First-principles data

Within PBEsol (partly with r2SCAN force constants) + T-matrix and Boltzmann transport, the Mg_C defect in 3C-carborundum (F-43m, No. 216) (uncharged, Mg shifted off its lattice site, akin to an interstitial next to a vacancy, 1E20 defects per cm³) (remark: the same calculation in r2SCAN missed its lab check; may not be converged in the phonon mesh; from a small supercell, whose images affect the defect strongly) is found to have a lattice thermal conductivity at 300 K with defect scattering from the mass difference only of 431 W/(m·K) and a lattice thermal conductivity at 300 K with defect scattering from force-constant changes only of 150 W/(m·K).

The Fe_B defect in boron nitride (F-43m, No. 216) (q = -2, 2S = 3, no scattering by free electrons or holes) was studied in PBEsol (partly with r2SCAN force constants) + T-matrix and Boltzmann transport (remark: the same calculation in r2SCAN missed its lab check on dopants that give free carriers; the defect's scattering is probably a little low; leaves out scattering by the defect's spin or reorientation; from a small supercell, whose images affect the defect strongly), where its κ_lat(300 K) at a defect concentration of 1×10¹⁷ cm⁻³ equals 864 W/(m·K), its lattice thermal conductivity at 300 K for a defect concentration of 1 × 10¹⁸ cm⁻³ equals 832 W/(m·K), its lattice thermal conductivity (LTC) with 1 × 10^19 defects/cm^3 at T = 300 K equals 678 W/(m·K), its phononic thermal conductivity at 300 K with 1 × 10²⁰ defects per cubic centimeter equals 330 W/(m·K) and its lattice thermal conductivity at 300 K for a defect concentration of 1 × 10²¹ cm⁻³ equals 103 W/(m·K).